When HfBe5 (P6/mmm, no. 191) is calculated with DFT (r2SCAN), the compression modulus is 134 GPa.
We ran DFT (r2SCAN) on wurtzite-derived ZnTiN2 and found that its compression modulus is 171 GPa.
When Ti3NbC2 (R-3m, no. 166) is calculated with DFT (r2SCAN), the compression modulus is 159 GPa.
When CsCl-type TaW is calculated with DFT (r2SCAN), the compression modulus is 258 GPa.
We ran r²SCAN+U on Cs3Fe2F9 (P63/mmc, no. 194) and found that its compression modulus is 25 GPa.
When YSc(BO3)2 (R-3, no. 148) is calculated with DFT (r2SCAN), the compression modulus is 161 GPa.
We ran DFT (r2SCAN) on YCuSi (P63/mmc) and found that its compression modulus is 101 GPa.
When Pb2TeS (R-3m) is calculated with DFT (r2SCAN), the compression modulus is 49 GPa.
We ran r²SCAN+rVV10 on ordered AgI1.5Cl0.5 (P-1, no. 2) and found that its compression modulus is 22 GPa.
When La3PN5 (P-1) is calculated with r²SCAN+rVV10, the compression modulus is 117 GPa.
When AgZn2AlS4 (I-4, no. 82) is calculated with DFT (r2SCAN), the compression modulus is 76 GPa.
When calcite-type GaBO3 is calculated with DFT (r2SCAN), the compression modulus is 215 GPa.